PBEsol run on single Mo adatom on Si(100)-(2×1), with one NH2 and one H on each dimer, and every NH2 on the same side of the row, including any reaction with the surface (remark: the same calculation in r2SCAN+rVV10 missed its lab check; may include a change of the surface itself; an atom lies within the surface; it reacts with the surface, and a lower structure may well be missing) finished: energy gain on adsorption of an isolated atom, E(slab) + E(free atom) − E(adatom/slab) = 4.77 eV
HSE06+D3(BJ)//r²SCAN+rVV10 run on Ru monomer on bare MgO(100), unreacted with the surface (remark: the same calculation in r2SCAN+rVV10 missed its lab check) finished: energy gain on adsorption of an isolated atom, E(slab) + E(free atom) − E(adatom/slab) = 1.30 eV
rev-vdW-DF2 run on single W adatom on α-cristobalite SiO2(101) with 4.9 NH2 per nm², unreacted with the surface (remark: the same calculation in r2SCAN+rVV10 missed its lab check; may include a change of the surface itself; rests on an intact structure that is metastable against reacting with the surface; the surface is metastable, as it has a lower form) finished: energy gain on adsorption of an isolated atom, E(slab) + E(free atom) − E(adatom/slab) = 1.23 eV
PBEsol run on copper adatom on tungsten (110), unreacted with the surface (remark: the same calculation in r2SCAN+rVV10 missed its lab check) finished: energy gain on adsorption of an isolated atom, E(slab) + E(free atom) − E(adatom/slab) = 3.88 eV
RPBE run on a single Pd adatom on Cu(100), unreacted with the surface (remark: the same calculation in r2SCAN+rVV10 missed its lab check) finished: energy gain on adsorption of an isolated atom, E(slab) + E(free atom) − E(adatom/slab) = 2.87 eV
r²SCAN+rVV10 run on isolated Ti adatom on H-covered Ru(0001) (1 ML H, fcc sites), including any reaction with the surface (remark: this method missed its lab check; it reacts with the surface, and a lower structure may well be missing) finished: energy gain on adsorption of an isolated atom, E(slab) + E(free atom) − E(adatom/slab) = 4.93 eV
r²SCAN+rVV10 run on W monomer on bare TiC(100), unreacted with the surface (remark: this method missed its lab check) finished: energy gain on adsorption of an isolated atom, E(slab) + E(free atom) − E(adatom/slab) = 5.02 eV
PBEsol run on In monomer on bare GaN(10-10), unreacted with the surface (remark: the same calculation in r2SCAN+rVV10 missed its lab check) finished: energy gain on adsorption of an isolated atom, E(slab) + E(free atom) − E(adatom/slab) = 2.14 eV
r²SCAN+rVV10 run on single W adatom on bare CoSi2(111), ending in a Si-Co-Si trilayer, unreacted with the surface (remark: this method missed its lab check) finished: energy gain on adsorption of an isolated atom, E(slab) + E(free atom) − E(adatom/slab) = 7.73 eV
PBEsol run on a single Ir adatom on bare TiN(100), unreacted with the surface (remark: the same calculation in r2SCAN+rVV10 missed its lab check) finished: energy gain on adsorption of an isolated atom, E(slab) + E(free atom) − E(adatom/slab) = 5.30 eV
RPBE run on single Cu_ad on clean W2N(001) (β-Mo2N type, tetragonal), unreacted with the surface (remark: the same calculation in r2SCAN+rVV10 missed its lab check; the surface is metastable, as it has a lower form) finished: energy gain on adsorption of an isolated atom, E(slab) + E(free atom) − E(adatom/slab) = 2.90 eV
rev-vdW-DF2 run on a single Ir adatom on bare monoclinic HfO2(-111), unreacted with the surface (remark: the same calculation in r2SCAN+rVV10 missed its lab check; rests on an intact structure that is metastable against reacting with the surface) finished: energy gain on adsorption of an isolated atom, E(slab) + E(free atom) − E(adatom/slab) = 3.07 eV
r²SCAN+rVV10 run on single Au adatom on monolayer h-BN, unreacted with the surface (remark: this method missed its lab check) finished: energy gain on adsorption of an isolated atom, E(slab) + E(free atom) − E(adatom/slab) = 0.54 eV
r²SCAN+rVV10 run on adsorbed Pd monomer on the clean (001) surface of beta-Mo2N, unreacted with the surface (remark: this method missed its lab check; the slab's magnetism may be an artefact) finished: energy gain on adsorption of an isolated atom, E(slab) + E(free atom) − E(adatom/slab) = 4.39 eV
RPBE run on Ru monomer on bare TaC(100), unreacted with the surface (remark: the same calculation in r2SCAN+rVV10 missed its lab check) finished: energy gain on adsorption of an isolated atom, E(slab) + E(free atom) − E(adatom/slab) = 4.22 eV
r²SCAN+rVV10 run on a single Ta adatom on bare GaAs(110), including any reaction with the surface (remark: this method missed its lab check; it reacts with the surface, and a lower structure may well be missing) finished: energy gain on adsorption of an isolated atom, E(slab) + E(free atom) − E(adatom/slab) = 5.32 eV
PBEsol run on a single Co adatom on θ-TaN(0001), with a full layer of NH in the places of the next N, unreacted with the surface (remark: the same calculation in r2SCAN+rVV10 missed its lab check; an idealized termination) finished: energy gain on adsorption of an isolated atom, E(slab) + E(free atom) − E(adatom/slab) = 3.61 eV
r²SCAN+rVV10 run on lone zinc adatom on monolayer WSe2, unreacted with the surface (remark: this method missed its lab check) finished: energy gain on adsorption of an isolated atom, E(slab) + E(free atom) − E(adatom/slab) = 0.18 eV
r²SCAN+rVV10 run on adsorbed Ru monomer on the clean (0001) surface of beta-Si3N4, unreacted with the surface (remark: this method missed its lab check; the surface is metastable, as it has a lower form) finished: energy gain on adsorption of an isolated atom, E(slab) + E(free atom) − E(adatom/slab) = 5.32 eV
PBEsol run on Ti monomer on bare ZrN(100), unreacted with the surface (remark: the same calculation in r2SCAN+rVV10 missed its lab check) finished: energy gain on adsorption of an isolated atom, E(slab) + E(free atom) − E(adatom/slab) = 3.85 eV
HSE06+D3(BJ)//r²SCAN+rVV10 run on lone nickel adatom on monolayer WS2, unreacted with the surface (remark: the same calculation in r2SCAN+rVV10 missed its lab check; the program warned about an electronic state) finished: energy gain on adsorption of an isolated atom, E(slab) + E(free atom) − E(adatom/slab) = 2.20 eV
HSE06+D3(BJ)//r²SCAN+rVV10 run on lone molybdenum adatom on monolayer MoTe2, unreacted with the surface (remark: the same calculation in r2SCAN+rVV10 missed its lab check; an atom lies within the surface) finished: energy gain on adsorption of an isolated atom, E(slab) + E(free atom) − E(adatom/slab) = 3.84 eV
RPBE run on palladium adatom on molybdenum (110), unreacted with the surface (remark: the same calculation in r2SCAN+rVV10 missed its lab check) finished: energy gain on adsorption of an isolated atom, E(slab) + E(free atom) − E(adatom/slab) = 3.76 eV
rev-vdW-DF2 run on single Al adatom on 4H-SiC(0001), with one H on each top Si atom, unreacted with the surface (remark: the same calculation in r2SCAN+rVV10 missed its lab check) finished: energy gain on adsorption of an isolated atom, E(slab) + E(free atom) − E(adatom/slab) = 0.40 eV